[DFT-LDA] polar orthorhombic Hf0.5Zr0.5O2 (space group 29) with cation-site Al at 6.25% and compensating O vacancies on 1.56% of the O sublattice, lattice-matched to the polar phase's (111) plane under +1% biaxial strain, own minimum-energy orientation, cation disorder from a single Hf15Zr15Al2O63 SQS (remark: not checked against measurements): calculated band gap (counting any defect levels) = 3.54 eV